[HSE03] Cs2ZnCl4F [#123] (remark: doubtful: the cell and its end members may not have kept one structure): energy of mixing ΔE_mix (reference states: Cs2ZnF5 and Cs2ZnCl5, both in space group P4/mmm) = 8.116 meV atom⁻¹